First-principles data

compound; space group; method; result
hexagonal Sn2InNi3; #191; r²SCAN; "second-order elastic constant C11 199 GPa; second-order elastic constant C12 96.9 GPa; second-order elastic constant C13 71.3 GPa; second-order elastic constant C33 247 GPa; second-order elastic constant C44 57.0 GPa"
tetragonal InLa; #123; r²SCAN; E_f -0.6 eV per atom